Simulation summary

According to r²SCAN, CdHg3Te4 (I-42m) has a polycrystalline shear modulus in the Voigt-Reuss-Hill approximation of 13.67 GPa, a Young's modulus E in the Hill approximation of 36.81 GPa, a C11 of 50.42 GPa, a C12 of 34.78 GPa, a C13 of 34.82 GPa and a C33 of 50.45 GPa. According to SevenNet-l3i5 (machine-learned potential), Cs2AlH5 (P4/mmm) has a polycrystalline shear modulus in the Voigt-Reuss-Hill approximation of 12.47 GPa, a Young's modulus E in the Hill approximation of 29.98 GPa, a C11 of 30.38 GPa, a C12 of 2.88 GPa, a C13 of 9.75 GPa and a C33 of 55.41 GPa. At the MACE-MPA-0 (machine-learned potential) level, GaAl4PAs4 (Imm2) (at the lattice parameters of InAl4PAs4) shows a polycrystalline shear modulus in the Voigt-Reuss-Hill approximation of 35.39 GPa, a Young's modulus E in the Hill approximation of 90.05 GPa, a Voigt-Reuss-Hill Poisson ratio ν_VRH of 0.272, a v_L (polycrystal) of 5.656 km s⁻¹, a polycrystalline shear wave velocity of 3.164 km s⁻¹ and a Debye characteristic temperature from elastic data of 364.1 K. At the PET-OMat-S (machine-learned potential) level, Ta4Cu (I4/m) shows a polycrystalline shear modulus in the Voigt-Reuss-Hill approximation of 43.90 GPa, a Young's modulus E in the Hill approximation of 121.7 GPa, a C11 of 225.8 GPa, a C12 of 146.8 GPa, a C13 of 159.9 GPa and a C33 of 217.2 GPa.